Simulation summary

At the optB88-vdW//rev-vdW-DF2 level, the surface reaction CH3CH2I(ads) → C2H5(ads) + I(ads) on Rh(111) precovered with 1.9 ethylcyclopentadienyl groups per nm² (1.57 nm² surface supercell) (remark: the same calculation in rev-vdW-DF2 missed its lab check on clean surfaces' barriers; the clean surface's cell may differ in width) shows an energy of the transition state less that on the clean surface, both relative to the gas of 0.11 eV.
According to rev-vdW-DF2, the reaction chd* → cyclo[CH2CHCHCHCHCH]* + H* on Ru(0001) precovered with 1.3 hfac per nm² (1.59 nm² cell, chd: 1,3-cyclohexadiene, hfac: hexafluoroacetylacetonate) (remark: this method missed its lab check on clean surfaces' barriers; the clean surface's cell may differ in width) has an energy of the transition state less that on the clean surface, both relative to the gas of -0.25 eV.
According to r2SCAN+rVV10//rev-vdW-DF2, the elementary step WCl6* → WCl5* + Cl* on the Si termination of tetragonal WSi2(112) at 18.5 nm⁻² W precoverage (1.24 nm² surface supercell) (remark: the same calculation in rev-vdW-DF2 missed its lab check on clean surfaces' barriers; the layer is metastable; only an estimate, as no saddle converged; the clean surface's value is doubtful; it binds differently on the clean surface) has an energy of the transition state less that on the clean surface, both relative to the gas of -3.67 eV.
According to RPBE//rev-vdW-DF2, the dissociation of adsorbed Rh(CH2CHCH2)(CO)2 into adsorbed Rh(CO)2 and CH2CHCH2 on mixed Al/Rh-terminated RhAl(110) precovered with 15.8 aluminum atoms per nm² (1.01 nm² surface supercell) (remark: the surface itself rearranges; DFT didn't follow the whole path; the saddle is mainly another motion than the bond's breaking; it binds differently on the clean surface) has an energy of the transition state less that on the clean surface, both relative to the gas of 0.33 eV.